{"formula": "the product complex of the gas-phase ligand exchange HfCl4 + Ga(CH3)3 → Hf(CH3)Cl3 + Ga(CH3)2Cl", "case": "singlet", "xc": "ωB97M-V//ωB97X-D3(BJ)", "remark": "not checked against measurements", "enthalpy change from the free reactants at 298 K [kJ/mol]": -51.2}
{"formula": "reactant complex of the gas-phase protolysis Ni(EtCp)2 + N2H4 → Ni(NH2NH)(EtCp) + EtCpH", "case": "triplet; EtCpH: 1-ethylcyclopentadiene", "xc": "PBE0-D3(BJ)//ωB97X-D3(BJ)", "remark": "not checked against measurements", "enthalpy change from the free reactants at 298 K [kJ/mol]": -14.3}
{"formula": "intermediate of the gas-phase ligand exchange Ta(N(CH3)2)5 + AlH(CH3)2 → TaH(N(CH3)2)4 + Al(N(CH3)2)(CH3)2", "case": "singlet state, after bond formation but before bond cleavage", "xc": "PW6B95-D3(BJ)//ωB97X-D3(BJ)", "remark": "not checked against measurements", "enthalpy change from the free reactants at 298 K [kJ/mol]": -153.1}
{"formula": "pre-reaction complex of the gas-phase protolysis Ti(CH3)Cl3 + H2O2 → Ti(OOH)Cl3 + CH4", "case": "singlet state", "xc": "r2SCAN-D4//ωB97X-D3(BJ)", "remark": "not checked against measurements", "enthalpy change from the free reactants at 298 K [kJ/mol]": -40.9}
{"formula": "reactant adduct in the vapor-phase ligand-exchange step IrCl3 + SiH(CH3)3 → IrHCl2 + SiCl(CH3)3", "case": "triplet state", "xc": "PBE0-D3(BJ)//ωB97X-D3(BJ)", "remark": "not checked against measurements; strong spin-orbit coupling is left out", "enthalpy change from the free reactants at 298 K [kJ/mol]": -141.8}
{"formula": "product complex (PC) of the gas-phase silylation reaction Al(N(CH3)2)3 + Si2H6 → Al(N(CH3)2)2(SiH3) + SiH3N(CH3)2", "case": "singlet state", "xc": "ωB97M-V//ωB97X-D3(BJ)", "remark": "not checked against measurements", "enthalpy change from the free reactants at 298 K [kJ/mol]": -64.6}
{"formula": "reactant complex of the gas-phase abstraction Co(Me-amd)2 + OH → Co(CH3NC(CH3)NCH2)(Me-amd) + H2O", "case": "triplet; Me-amd: N,N'-dimethylacetamidinate", "xc": "PBE0-D3(BJ)//ωB97X-D3(BJ) (ωB97X-V for some structures)", "remark": "not checked against measurements", "enthalpy change from the free reactants at 298 K [kJ/mol]": -180.5}
{"formula": "product-side complex in the gas-phase protolytic ligand exchange NbF5 + HBr → NbBrF4 + HF", "case": "singlet state", "xc": "r2SCAN-D4//ωB97X-D3(BJ)", "remark": "not checked against measurements", "enthalpy change from the free reactants at 298 K [kJ/mol]": 0.5}
{"formula": "the reactant complex of the gas-phase protolysis Cu(hfac)(cod) + CH3OH → Cu(CH3O)(cod) + Hhfac", "case": "singlet; Hhfac: hexafluoroacetylacetone (enol), cod: 1,5-cyclooctadiene, hfac: hexafluoroacetylacetonate", "xc": "r2SCAN-D4//ωB97X-D3(BJ)", "remark": "not checked against measurements", "enthalpy change from the free reactants at 298 K [kJ/mol]": -30.5}
{"formula": "reactant complex for gas-phase oxidative addition of H2S to RhCl(PF3) to give RhH(SH)Cl(PF3)", "case": "triplet state", "xc": "PBE0-D3(BJ)//ωB97X-D3(BJ)", "remark": "not checked against measurements", "enthalpy change from the free reactants at 298 K [kJ/mol]": -72.9}
{"formula": "reactant complex of the gas-phase ligand exchange Nb((CH3)3CN)(N(CH3)2)3 + AlH(CH3)2 → NbH((CH3)3CN)(N(CH3)2)2 + Al(N(CH3)2)(CH3)2", "case": "singlet state", "xc": "r2SCAN-D4//ωB97X-D3(BJ)", "remark": "not checked against measurements", "enthalpy change from the free reactants at 298 K [kJ/mol]": -151.5}
{"formula": "Al(CH3)3···Br pre-reaction complex for gas-phase abstraction leading to Al(CH2)(CH3)2 + HBr", "case": "spin multiplicity 2", "xc": "PW6B95-D3(BJ)//ωB97X-D3(BJ)", "remark": "not checked against measurements", "enthalpy change from the free reactants at 298 K [kJ/mol]": -133.9}